Within r2SCAN, tetragonal Sr2Y2Si2O (I4/mmm, no. 139) is found to have a partial DOS of Sr 4d states at EF per eV and Sr atom of 0.031, a partial DOS of Y 4d states at EF per eV and Y atom of 0.066, a partial DOS of Si 3p states at EF per eV and Si atom of 0.18 and a partial DOS of O 2p states at EF per eV and O atom of 0.013. Within r2SCAN+U, rhombohedral Tl2CaCoF6 (R-3m, no. 166) is found to have an electron effective mass of 0.47 m0. rhombohedral Li8TcO6 (R-3, no. 148) was studied in r2SCAN, where its mean net atomic charge of Li from Bader analysis equals 0.88 e, its mean net atomic charge of Tc from Bader analysis equals 2.00 e and its mean net atomic charge of O from Bader analysis equals -1.50 e. MnTi4S8 (C2/m) was studied in r2SCAN, where its nearest-neighbour bond length d(Ti–S) equals 2.39 Å and its nearest-neighbour bond length d(Mn–S) equals 2.52 Å.